Simulation summary

crystal, case, functional, remark, "shortest interfacial C-Ga bond, adsorbate C to substrate Ga [Å]", largest Δd(Si-C) on adsorption [Å], largest Δd(C-H) on adsorption [Å]
SiMe4 adsorbed on bare β-Ga2O3(010), "coverage 0.73 × 10¹⁴ cm⁻², molecular state", r2SCAN+rVV10, "the surface is metastable, as it has a lower form", 2.51, 0.023, 0.015